DFT results

According to r2SCAN meta-GGA, Al GB diffusion, Σ5 (001) twist boundary in fcc Ir (remark: this method missed its lab check) has an energy penalty for substitutional occupancy by Al relative to its most stable state there of 0.00 eV, an energy of the Al–vacancy complex on Ir sites above the most stable Al configuration there of 1.21 eV and a relative energy of the Al interstitial or interstitialcy, referenced to the most stable Al state there of 1.86 eV.